DFT results

At the r2SCAN+U level, LiHgVO4 (space group Cmcm) shows a formation energy per atom of -1.85 eV per atom. At the HSE06 level, quadruple perovskite Sn4Cu3SrO12 shows a 4ph share of the total scattering rate of heat-carrying phonons at room temperature (HSE06 phonon BTE) of 4.7 %.